1. amorphous InGaZnO4, O atom (bonded to 2 In and 1 Zn; 2.37 Å from the defect) at interstitial H (charge +1; as a hydroxyl; nearest metals Zn at 2.3 Å, Zn at 2.5 Å, In at 2.5 Å, In at 2.6 Å and In at 2.8 Å): r2SCAN meta-GGA (remark: such values missed their lab check; a learned potential made the glass) NQCC C_Q for ¹⁷O 3.07 MHz, quadrupolar asymmetry parameter η_Q 0.60